Ge4SeS3 (space group P-1, No. 2), point defect B_{S}, ordered-alloy cell, site 2i, Ge coordination number 3, mean interatomic distance to these Ge atoms 2.43 Å; HSE06 (remark: this charge state isn't settled); minimum B–S interatomic distance in charge state +5: 1.89 Å; off-center displacement of B (charge state +5): 3.29 Å; minimum B–S interatomic distance in charge state +3: 1.79 Å; off-center displacement of B (charge state +3): 2.54 Å; minimum B–S interatomic distance in charge state +1: 1.93 Å; off-center displacement of B (charge state +1): 1.14 Å